HfNiH3(021) (No. 63); RPBE (remark: on (021), nearest to Ni); E_ads(dissociated H2, adjacent fragments, RPBE) 0.28 eV
NiPt3Zn4(101) (No. 139); RPBE (remark: on the NiPtZn2 side of (101), next to Ni and Pt); E_ads(dissociated H2, adjacent fragments, RPBE) -0.62 eV
CoZn3 (I4/mmm), (112) surface; RPBE (remark: on (112), next to Co); E_ads(dissociated H2, adjacent fragments, RPBE) -0.45 eV
KSrRh3PtBi4(010) (No. 2); RPBE (remark: on (010), next to Rh); E_ads(dissociated H2, adjacent fragments, RPBE) 0.08 eV
Hf5Hg3N3(0001) (No. 156); RPBE (remark: on the first side of (0001), next to Hf); E_ads(dissociated H2, adjacent fragments, RPBE) -0.08 eV